| Compound | Space group | Case | Theory | Remark | Result |
|---|---|---|---|---|---|
| w-AlN | - | S_{N}–V_{N} center, charge +1, spin 1/2, about C1 symmetry, nucleus: N with 4 Al at 1.87 to 1.89 Å, 3.27 Å from the atom with the most spin, mean of 2 alike | r²SCAN on HSE06 geometries | in a test radical the isotropic part was over 25% off the all-electron value | isotropic ¹⁴N hyperfine coupling a 17.2 MHz; axial ¹⁴N hyperfine coupling b (A∥ = a + 2b) 2.25 MHz |
| carbon interstitial near the interface of nitrided SiO2 on polar 4H-SiC surfaces | - | 5.4 Å into the 4H-SiC from interface 2, the C face, (000-1), of 4H-SiC against nitrided SiO2, bonded to 1 C + 2 Si at charge +2, bonded to 4 Si at charge -2, Fermi level at the VBM of 4H-SiC, against graphite | r2SCAN | one site in one model; not checked against measurements | formation energy (charge +2) 4.72 eV; formation energy (charge +1) 5.14 eV; formation energy (charge 0) 6.25 eV; formation energy (charge -1) 8.64 eV |
| hydroxylated α-cristobalite SiO2(101) (single silanols, 4.9 OH/nm²) | - | band of the bend of OH bonded to Si (mixed with the Si-O stretch of OH bonded to Si; the lower in wavenumber of 2 such; one mode per cell) at the reacting site before the step Hf-O-H* + AlMe3 → Hf-O-AlMe2* + CH4 (earlier: HfCl4 binds at O-H and loses Cl as HCl, then H2O replaces the grafted group's Cl with OH, releasing HCl (three times)), 1.6 nm² surface cell | rev-vdW-DF2 | such values missed their lab check in r2SCAN+rVV10 | harmonic wavenumber 977 cm-1 |
| orthorhombic HfO2 | Pca2_1 | La_{Hf}–Zr_{Hf} center, charge 0, spin 1/2, about C1 symmetry, nucleus: O with 3 Hf at 2.11 to 2.24 Å and 1 La at 2.43 Å, 4.66 Å from the atom with the most spin | HSE06 | a lower, rearranged state exists; the electron may be partly the host's own | net p spin on the atom (in its PAW sphere) 0.015 electrons |
| gallium zinc oxide (amorphous, 1 Ga per 5 Zn) | - | O atom (neighbours Ga at 1.84 Å (which has 4 O), Zn at 1.87 Å (3 O), Zn at 1.94 Å (4 O); 2.41 Å from the defect) at an O vacancy (charge +2; the missing O was bonded to 1 Ga and 3 Zn; nearest metals Zn at 2.1 Å, Zn at 2.2 Å, Zn at 2.3 Å, Ga at 2.4 Å and Zn at 3.5 Å), smeared by 1 eV, energy axis anchored to the peak position measured for ZnO | r²SCAN with a full core hole | not checked against measurements; a learned potential made the glass; includes a lasting rearrangement of the glass | peak cross-section of the O K-edge absorption (1st of 3 peaks) 0.77 Mb; peak cross-section of the O K-edge absorption (2nd of 3 peaks) 1.07 Mb; peak cross-section of the O K-edge absorption (3rd of 3 peaks) 0.39 Mb |
| Pb-doped GaN (P63mc, 2.78% of Ga sites substituted, 1.2×10²¹ cm⁻³) | - | neutral dopants in a periodic supercell, undoped r2SCAN lattice parameters, without SOC | HSE06 on r²SCAN geometries | not checked against measurements | calculated mean energy of the majority-spin impurity band in the gap (above the valence band edge) 2.30 eV; calculated bottom of the majority-spin impurity band in the gap (above the valence band edge) 1.96 eV; calculated top of the majority-spin impurity band in the gap (above the valence band edge) 2.38 eV; filling of the majority-spin impurity band in the gap 100 %; share on Pb of the majority-spin impurity band in the gap 33 %; share on Pb's neighbors of the majority-spin impurity band in the gap 51 % |
| ordered Hf0.5Zr0.5O2 | Pc | Rh_{Hf} center, μ_tot(q = -2) = 1 μB, μ_tot(q = -3) = 0 μB, q = -2 in a metastable atomic configuration | HSE06 | - | transition level above valence band (-2/-3) 3.62 eV; transition level below conduction band (-2/-3) 2.00 eV |
| indium zinc oxide (amorphous, 1 In per 5 Zn) | - | O atom (neighbours Zn at 1.90 Å (which has 3 O), Zn at 1.98 Å (4 O), Zn at 2.02 Å (4 O), In at 2.44 Å (6 O); 2.45 Å from the defect) at an O vacancy (charge +2; the missing O was bonded to 4 Zn; nearest metals Zn at 2.0 Å, Zn at 2.1 Å, Zn at 2.3 Å, Zn at 2.5 Å and Zn at 3.3 Å) | HSE06 on r²SCAN geometries | such values missed their lab check; a learned potential made the glass; includes a lasting rearrangement of the glass | quadrupole coupling C_Q of ¹⁷O -1.71 MHz; field-gradient asymmetry η 0.63 |
| indium gallium oxide (amorphous, 2 In per 1 Ga) | - | O atom (bonded to 3 In and 1 Ga at 1.89 to 2.32 Å), quenched, defect-free, sample ID 3 | r²SCAN with semicore states | such values missed their lab check; a learned potential made the glass | quadrupole coupling C_Q of ¹⁷O 2.53 MHz |
| reaction Co(acac)2(g) + 16 N2O(g) → Co(s) + 10 CO2(g) + 7 H2(g) + 16 N2(g) | - | acac: acetylacetonate | rev-vdW-DF2 | this method missed its lab check, putting depositions too far uphill | electronic reaction energy -34.78 eV; reaction free energy with each gas at 1 bar (200 °C) -47.34 eV; reaction free energy with each gas at 1 bar (300 °C) -49.52 eV; reaction free energy with each gas at 1 bar (400 °C) -51.75 eV |
| a-In–Ga–Zn–O with cation ratio In:Ga:Zn = 5:1:3 | - | In atom (bonded to 6 O; 3.48 Å from the defect) at an O vacancy holding one H (charge +1; as H on metal; the missing O was bonded to 1 In, 1 Ga and 1 Zn; nearest metals Ga at 1.7 Å, Zn at 1.8 Å, In at 2.3 Å, Zn at 3.4 Å and In at 3.5 Å) | LAK on r²SCAN geometries | such values missed their lab check, which had only other elements; a learned potential made the glass | quadrupole coupling C_Q of ¹¹⁵In 111 MHz |
| wurtzite GaN | - | As_{N}–Mn_{Ga} center, charge +1, spin 3/2, about Cs symmetry, nucleus: Ga with 4 N at 1.93 to 1.95 Å, 3.29 Å from the atom with the most spin, mean of 2 alike | HSE06 | the isotropic part lacks core polarization | principal ⁶⁹Ga hyperfine value (smallest in size) 19.3 MHz; principal ⁶⁹Ga hyperfine value (middle in size) 19.9 MHz; principal ⁶⁹Ga hyperfine value (largest in size) 24.3 MHz |
| dangling bond of Ge3≡Ge• type near the Ge(001)/GeO2 interface | - | 1.5 Å into the Ge from interface 2, total charge 0, reaction: Ge• + NH3 → Ge-NH2 + H | r2SCAN | one path at one site in one model; the bonds that change differ from those named; the released atom ends up bonded, not free; only H's modes are counted, with one too many at the saddle; not checked against measurements | zero-point correction to the forward barrier (with hydrogen) -0.168 eV; zero-point correction to the forward barrier (with deuterium) -0.119 eV; zero-point correction to the reverse barrier (with hydrogen) -0.024 eV; zero-point correction to the reverse barrier (with deuterium) -0.017 eV; zero-point correction to the reaction energy (with hydrogen) -0.143 eV; zero-point correction to the reaction energy (with deuterium) -0.101 eV |
| N (one atom) on suspended graphene with a 21.8° tilt boundary of pentagons and heptagons | - | - | RPBE-D3(0) on r²SCAN+rVV10 geometries | r2SCAN+rVV10 missed the one such barrier measured; bonds of the sheet break open; partly strain, at r2SCAN+rVV10's lattice constant | energy relative to the free atom (at the transition state for passing through) -1.30 eV; energy relative to ½ N2 (at the transition state for passing through) 3.73 eV; energy relative to an adatom on the pristine sheet (at the transition state for passing through) -0.65 eV |
| bare CoSi2(111), ending in a Si-Co-Si trilayer | - | ordered monolayer of the amine C4H11N (R-NH2 → RNH2*, R = butyl), 5.47 molecules/nm², 2 per cell | rev-vdW-DF2 | this kind of calculation missed its lab check; not every molecule is bonded to the surface | monolayer thickness (from the uncoated surface's top atom to the molecules', not counting H) 7.0 Å |
| Hf(CH2)(CH3)* → Hf(CH3)* + CH2* on the Si-terminated HfSi(210) surface (b < c < a) | - | - | rev-vdW-DF2 | - | Hf-C distance in the transition state (breaking bond) 3.84 Å; magnitude of the transition state's imaginary frequency (rigid slab) 44 cm-1; net Bader charge on the adsorbate in the transition state -0.76 e; zero-point correction to the forward barrier 0.02 eV |
| β-Ga2O3 | C2/m | In_{Ga}–Li_{Ga} center, charge -1, spin 1/2, on the Ga site with 4 O at a mean 1.84 Å and the Ga site with 6 O at a mean 2.00 Å, about C1 symmetry, nucleus: O with 2 Ga at 1.78 to 1.84 Å and 1 Li at 1.83 Å, 2.77 Å from the atom with the most spin | HSE06 | - | principal ¹⁷O hyperfine value (smallest in size) -0.24 MHz; principal ¹⁷O hyperfine value (middle in size) -0.30 MHz; principal ¹⁷O hyperfine value (largest in size) -24.6 MHz; core-polarization part of the isotropic ¹⁷O hyperfine coupling 6.66 MHz |
| the reaction N2H4* → 2 NH2* on Ir(111) precovered with 7.8 CO per nm² | - | 1.03 nm² cell | harmonic transition-state theory on rev-vdW-DF2 | this method missed its lab check on clean surfaces' barriers; the layer rearranges into a higher form than its reference, and a lower one may exist; the saddle is mainly another motion than the bond's breaking | log10 of the forward rate constant in s⁻¹ (200 °C) 7.6; log10 of the forward rate constant in s⁻¹ (300 °C) 8.8; log10 of the forward rate constant in s⁻¹ (400 °C) 9.6; log10 of the backward rate constant in s⁻¹ (300 °C, per site at unit coverages) 1.8 |
| a rearranged form of hydroxylated tetragonal SrTiO3(001), SrO-ended, with OH that bridge two Sr and lattice OH, after adsorbing 5.0 HCl per nm² | - | 1.21 nm² cell | r²SCAN+rVV10 | a rebuilt layer, which a real surface needn't reach; from a provisional projection | mean ICOHP of the intact back bonds to O before the modification (surface Sr bonded to 1 Cl of the added atoms) -0.74 eV; mean ICOHP of the intact back bonds to O after the modification (surface Sr bonded to 1 Cl of the added atoms) -0.65 eV |
| TiCl* to Ti* + Cl* step over Al-terminated Al3Ti(110) pre-covered by Al(CH3) at 5.7 per nm² | - | supercell area of 1.4 nm² | harmonic transition-state theory on r²SCAN+rVV10//rev-vdW-DF2 | the same calculation in rev-vdW-DF2 missed its lab check on clean surfaces' barriers; the layer has a lower arrangement that the search missed; the search may have missed a lower arrangement of the layer; no saddle, and the path may rise further | log10 of the forward rate constant in s⁻¹ (200 °C) 1.5; log10 of the forward rate constant in s⁻¹ (300 °C) 3.4; log10 of the forward rate constant in s⁻¹ (400 °C) 4.8 |
| perovskite (SrTiO3)_8 containing 4 Sr-site Ba and 4 Ti-site Zr | - | one stress-free quasi-random supercell, space group: P1, pseudocubic axes: a ≤ b ≤ c, single domain, temperature: 0 K, strain: fixed | PBEsol | the same calculation in r2SCAN+rVV10 missed its lab check; the cell is polar, so this may be a frozen ferroelectric's response; omits the quantum motion that keeps real SrTiO3 non-polar | permittivity between fields of ±1 MV/cm (along a) 74.5; polarization induced by 1 MV/cm (along a, in the stiffer sense) 5.73 μC/cm²; energy density stored at 1 MV/cm (along a, in the stiffer sense) 2.75 J/cm³; polarization induced by 1 MV/cm (along a, in the softer sense) 7.28 μC/cm²; energy density stored at 1 MV/cm (along a, in the softer sense) 3.79 J/cm³ |
| interstitial F at the Σ5 (310)[001] symmetric tilt grain boundary in θ-CuAl2 | - | 2.2 solute atoms/nm² | LAK + Landauer transport | the same calculation in r2SCAN missed its lab check on pure metals' clean boundaries; may include another fault beside the boundary; may not be converged | specific resistance added to the clean boundary's 0.241 fΩ m²; specific resistance 0.765 fΩ m²; mean electron reflection probability 41.0 %; Landauer conductance per area 0.5359 ×10¹⁵ S/m² |
| bare Au(111) | - | ordered monolayer of the carboxylic acid C7H5F9O2 (R-COOH → RCOO* + ½ H2, R = 1H,1H,2H,2H-perfluorohexyl), 3.43 molecules per nm², 1 per cell | optB88-vdW on rev-vdW-DF2 geometries | not checked against measurements; noisy by about 0.05 eV; without the herringbone reconstruction | work function of the uncoated surface 5.49 eV |
| CH3C(C)NC adsorbate on the CoAl(110) slab with mixed Al–Co termination and a pre-existing adlayer of 3.3 AlCl units per nm² | - | supercell area of 0.91 nm² | optB88-vdW//rev-vdW-DF2 | the same calculation in rev-vdW-DF2 missed its lab check on clean surfaces; the program warned about an electronic state | change in adsorption energy from the clean surface (positive if weaker) -0.15 eV |
| gallium zinc oxide (amorphous, 2 Ga per 1 Zn) | - | O atom (neighbours Ga at 1.87 Å (which has 4 O), Ga at 1.87 Å (4 O), Zn at 1.92 Å (4 O); 3.9 Å from the defect) at an O vacancy (charge 0; the missing O was bonded to 3 Ga; nearest metals Ga at 1.4 Å, Ga at 2.2 Å, Ga at 2.8 Å, Zn at 3.3 Å and Ga at 3.3 Å), smeared by 1 eV, energy axis anchored to the peak position measured for ZnO | r²SCAN with a full core hole | such values missed their lab check; a learned potential made the glass | onset of the O K-edge absorption (where the cross-section reaches 0.25 Mb) 532.64 eV; centroid of the O K-edge absorption (over 528 to 548 eV) 538.83 eV; peak energy of the O K-edge absorption (1st of 3 peaks) 533.7 eV; peak energy of the O K-edge absorption (2nd of 3 peaks) 537.2 eV; peak energy of the O K-edge absorption (3rd of 3 peaks) 540.5 eV |
| hexagonal La2O3 | - | Bi_{La} center, charge +1, spin 1/2, about C3v symmetry, nucleus: La with 7 O at 2.35 to 2.71 Å, 2.48 Å from the atom with the most spin, mean of 6 alike | PBEsol on HSE06 geometries | this charge is never the stable one | net spin on the atom (in its Voronoi cell) 0.002 electrons |
| fluorinated wurtzite ZnO (10-10) surface with an F coverage of 11.9 nm⁻² | - | ligand transfer F* + TaCl5 → Cl* + TaFCl4, which hands Cl to a top Zn atom (originally bonded to 4 F and 1 O), 1.34 nm² supercell | rev-vdW-DF2//r²SCAN+rVV10 | r2SCAN+rVV10 missed its lab check on barriers; a higher saddle may lie on the way; a lower path may exist; the surface is metastable, as it has a lower form | activation barrier (from the adsorbed state) 0.20 eV; transition-state energy (relative to the separated reactants) -1.17 eV; reverse barrier (from the adsorbed products) 0.43 eV |
| V at the Cu/TiN coincidence phase boundary with (111) planes facing each other and Ti-terminated TiN | - | one solute atom per 0.66 nm², with TiN strained -2.4% and -2.4% to fit a 4:3 surface-cell match at 30° rotation | PBEsol | the same calculation in r2SCAN missed its lab check; an idealized interface, with no sites tried inside the TiN; the conductor would break within itself first | Rice-Wang change in the work of separation per solute atom (negative if embrittling) (solute on the TiN fracture surface) 0.76 eV |
| zinc-blende SiGe | F-43m | interstitial vanadium (V, which isn't a vacancy), an ordered alloy, charge +2, spin 3/2, about Td symmetry, nucleus: V with 4 Si at 2.51 Å and 6 Ge at 2.81 to 2.82 Å, part of the defect and with the most spin | HSE06 | transition-metal guests' couplings missed their lab check; the orbital term is left out, and may be large | isotropic ⁵¹V hyperfine coupling a -68.8 MHz; axial ⁵¹V hyperfine coupling b (A∥ = a + 2b) 0.00 MHz |
| one Co atom adsorbed on Cu(111) containing 25 at.% Co in the topmost layer | - | - | transition-state theory on PBEsol | not checked against measurements; the added element's arrangement is assumed; the prefactor is assumed, and may be tenfold off | rate per path of exchange with a surface atom (25 °C) 1.1e-11 s⁻¹; rate per path of exchange with a surface atom (100 °C) 5.2e-07 s⁻¹; rate per path of exchange with a surface atom (250 °C) 0.11 s⁻¹; rate per path of exchange with a surface atom (400 °C) 100 s⁻¹ |
| interstitial O near the interface of amorphous La2O3 on amorphous SiO2 | - | 3.3 Å into the amorphous La2O3 from interface 1, bonded to 3 La + 1 O at charge 0, bonded to 4 La at charge -2 | TASK | one site in one model; shallow levels aren't counted; the defect moves or rebonds away from this site | stable charge with the Fermi level at the VBM of amorphous La2O3 0.00 e; stable charge with the Fermi level at the CBM of amorphous La2O3 -2 e |
| 4H-SiC | - | Sc_{Si}–Sc_{Si} center, kk configuration on Si sites, total magnetic moment 1 μ_B for q = -1 and 0 μ_B for q = -2 | HSE06 | the pair isn't bound at some charges; such values missed their lab check | emission width at 0 K (electron capture at charge -1) 0.39 eV; emission width at 0 K (hole capture at charge -2) 0.34 eV |